Simulation summary

Crystal; Symmetry; System; Theory; d_min(Pd–N), q = -2 [Å]
Al₇N₈Sc; Cm; Pdᵢ defect, alloy with an ordered atomic arrangement; r2SCAN; 2.14